DFT results

tetragonal TiMo₅Sb₂ in P-4m2 by GGA-PBEsol -> density of states within about 0.2 eV of the Fermi energy 0.556 states/eV per atom, G_VRH 108.0 GPa, modulus of elasticity (Hill average) 279.2 GPa, elastic stiffness constant C11 403.0 GPa, elastic stiffness constant C12 133.3 GPa, elastic stiffness constant C13 137.8 GPa
tetragonal LaYV₂O₈ in I-4m2, under 9 GPa pressure by GGA-PBEsol (remark: without LO-TO splitting) -> ω_max(Γ) 942 1/cm
hexagonal TiAgZn in P-6m2, same cell size and shape as HfAgZn by r²SCAN (remark: without LO-TO splitting) -> ω_max(Γ) 182 1/cm
ZrScV10 in C2/m by r2SCAN+SOC -> computed energy gap 0.00 eV